monoclinic HfO<sub>2</sub>, defect pair of a Ta-on-Hf substitution and a C-on-O substitution; HSE06 (remark: the host may rearrange around C_O–Ta_Hf(+5); C_O–Ta_Hf(+5) may not be converged); binding energy (positive if they attract) (C_O(+4) + Ta_Hf(+1) → C_O–Ta_Hf(+5)): -0.85 eV